TlRbS (P3m1, #156), (11-20) surface, 4.3 Å film by HISS -> ionization energy 4.24 eV
AgAsO₃ (R-3, #148), point defect Li(Ag), 1 in 8 by OFR2 (remark: doubtful: it includes the strain energy of another functional's geometry) -> substitution energy E_sub -3.20 eV
GaIn₇Se₇S (Pm, #6), point defect Oᵢ⁰, 32-atom cell by CAM-B3LYP -> calculated widest DOS gap near the Fermi level EF 3.716 eV, calculated highest occupied to lowest unoccupied eigenvalue gap 3.716 eV
InAl5P6 (C222), Si substituting for P (next to 3 Al and 1 In), 1 in 12 by PET-OMat-S+D3(BJ) (machine-learned potential) -> substitution energy E_sub 2.24 eV